Computed values

Task: estimate the harmonic transition-state theory on RPBE//rev-vdW-DF2 result for SiH4(ads) → SiH3(ads) + H(ads) on acetylacetonate-covered Mo(110) (2.3 ligands/nm²) (1.75 nm² cell, acac: acetylacetonate) (remark: the layer has a lower arrangement that the search missed; no saddle, as the path falls straight to the products).
Answer: log10 of the reverse reaction rate per site in s⁻¹ at unit coverages and 300 °C 10.9 and log₁₀ of the reaction probability per gas-surface collision at 300 °C, without blocking by the layer 0.0

Task: estimate the harmonic transition-state theory on r2SCAN+rVV10//rev-vdW-DF2 result for the Langmuir–Hinshelwood step Ru(acac)3* + O* → Ru(acac)2* + CH3C(O)2CHC(CH3)O* over Ru(10-11) (acac: acetylacetonate) (remark: the same calculation in rev-vdW-DF2 missed its lab check on barriers; the saddle is only one stage's, and another may be higher; the barrier may be far too high, as the path may not begin at the reactant's lowest pose; DFT didn't follow the whole path).
Answer: log10 of the reverse reaction rate per site in s⁻¹ at unit coverages and 300 °C -2.9